Simulation summary

* CoNiRu (Imm2), (010) surface, 8.8 Å film: LDA average DOS within approximately ±0.2 eV of the Fermi level 1.642 states/eV per atom
* pyrite palladium diselenide, Au_Pd defect, substituted fraction x = 1/8: r2SCAN average DOS within approximately ±0.4 eV of the Fermi level 0.541 states/eV per atom
* titanium nitride (TiN), H_N defect, substituted fraction x = 1/16: r2SCAN a-axis lattice constant 4.236 angstrom, mean dopant–neighbour distance over the 6 closest atoms 2.149 angstrom, ΔV/V (per-atom volumes) -0.244 %
* Mg2ZnPd (Fm-3m), (110) facet, 6.9-Å-thick slab: PBE surface formation energy 0.9 J/m²